Computed values

Crystal  Symmetry  Theory  Remark  Enthalpy of mixing ΔH<sub>mix</sub> from the C2/m end members In<sub>6</sub>Sb<sub>3</sub>Te<sub>2</sub>Se and In<sub>6</sub>Bi<sub>3</sub>Te<sub>2</sub>Se [meV per atom]
monoclinic In<sub>6</sub>BiSb<sub>2</sub>Te<sub>2</sub>Se  C2/m  WC  doubtful: it includes the strain energy of another functional's geometry  -0.540